According to r²SCAN, hexagonal Ta4EuN5 (P63/mmc) has a ρ_calc of 13.74 g/cm^3, a signed distance to the hull of all other phases (positive above) of 82 meV/atom, an atomization energy per atom of 7.09 eV/atom and an electronic density of states at the Fermi level N(EF) of 0.23 per eV per atom.